Simulation summary

the elementary step BHCl<sub>2</sub>* + * → BHCl* + Cl* on Mo(111) was studied in harmonic transition-state theory on optB88-vdW//rev-vdW-DF2 (remark: the same calculation in rev-vdW-DF2 missed its lab check on barriers; a reactant or product has no intact minimum; further bonds break past the saddle), where its log10 of the forward rate constant in s⁻¹ (200 °C) equals 12.2, its log10 of the forward rate constant in s⁻¹ (300 °C) equals 12.3, its log10 of the forward rate constant in s⁻¹ (400 °C) equals 12.4 and its log10 of the reaction probability per collision from the gas (300 °C) equals 0.0.
the reaction cyclo[C(CCH3)CHCH(O)CHCH]* → cyclo[C(CCH2)CHCH(O)CHCH]* + H* on Ru(10-11) was studied in harmonic transition-state theory on optB88-vdW//rev-vdW-DF2 (remark: the same calculation in rev-vdW-DF2 missed its lab check on barriers), where its log10 of the forward rate constant in s⁻¹ (200 °C) equals 9.1, its log10 of the forward rate constant in s⁻¹ (300 °C) equals 9.7, its log10 of the forward rate constant in s⁻¹ (400 °C) equals 10.1 and its log10 of the backward rate constant in s⁻¹ (300 °C, per site at unit coverages) equals 7.1.
Within harmonic transition-state theory on RPBE//rev-vdW-DF2, CH<sub>3</sub>(a) → CH<sub>2</sub>(a) + H(a) on CoSi(100)-Co/Si is found to have a log10 of the forward rate constant in s⁻¹ (200 °C) of 7.9, a log10 of the forward rate constant in s⁻¹ (300 °C) of 8.8, a log10 of the forward rate constant in s⁻¹ (400 °C) of 9.4 and a log10 of the backward rate constant in s⁻¹ (300 °C, per site at unit coverages) of 12.6.
Within harmonic transition-state theory on optB88-vdW//rev-vdW-DF2, the reaction TiCpCl3* + H* → TiCl3* + CpH* on N/Ti-terminated TiN(100) (remark: the same calculation in rev-vdW-DF2 missed its lab check on barriers; the saddle is only one stage's, and another may be higher; a lower minimum lies just before the saddle; DFT didn't follow the whole path) is found to have a log10 of the forward rate constant in s⁻¹ (200 °C, per site at unit coverages) of 10.5, a log10 of the forward rate constant in s⁻¹ (300 °C, per site at unit coverages) of 10.7 and a log10 of the forward rate constant in s⁻¹ (400 °C, per site at unit coverages) of 10.9.
the reaction SiHCl<sub>2</sub>* → SiCl<sub>2</sub>* + H* on Ru/Si-terminated CsCl-type RuSi(110) was studied in harmonic transition-state theory on rev-vdW-DF2 (remark: this method missed its lab check on barriers), where its log10 of the forward rate constant in s⁻¹ (200 °C) equals 9.5, its log10 of the forward rate constant in s⁻¹ (300 °C) equals 10.2, its log10 of the forward rate constant in s⁻¹ (400 °C) equals 10.8 and its log10 of the backward rate constant in s⁻¹ (300 °C, per site at unit coverages) equals 10.7.
Within harmonic transition-state theory on RPBE//rev-vdW-DF2, the decomposition SiI<sub>3</sub>CH<sub>3</sub>* → SiI<sub>2</sub>CH<sub>3</sub>* + I* over Si-terminated PtSi(011), indexed with b < a < c (remark: the reactant is unbound in this method, so this means little) is found to have a log10 of the forward rate constant in s⁻¹ (200 °C) of 10.0, a log10 of the forward rate constant in s⁻¹ (300 °C) of 10.6 and a log10 of the forward rate constant in s⁻¹ (400 °C) of 11.0.
CH<sub>3</sub>CH<sub>2</sub>CH<sub>2</sub>_ads → CH<sub>3</sub>CH<sub>2</sub>CH_ads + H_ads on aluminum-terminated Al<sub>3</sub>Ta(110) was studied in harmonic transition-state theory on optB88-vdW//rev-vdW-DF2 (remark: the same calculation in rev-vdW-DF2 missed its lab check on barriers), where its log10 of the forward rate constant in s⁻¹ (200 °C) equals -3.6, its log10 of the forward rate constant in s⁻¹ (300 °C) equals -0.8, its log10 of the forward rate constant in s⁻¹ (400 °C) equals 1.2 and its log10 of the backward rate constant in s⁻¹ (300 °C, per site at unit coverages) equals 3.4.
Within harmonic transition-state theory on rev-vdW-DF2, Hf(NH)I<sub>2</sub>(a) → Hf(NH)I(a) + I(a) on HfN(100)-Hf/N (remark: this method missed its lab check on barriers; the program warned about an electronic state) is found to have a log10 of the forward rate constant in s⁻¹ (200 °C) of 9.6, a log10 of the forward rate constant in s⁻¹ (300 °C) of 10.1, a log10 of the forward rate constant in s⁻¹ (400 °C) of 10.5 and a log10 of the backward rate constant in s⁻¹ (300 °C, per site at unit coverages) of 9.6.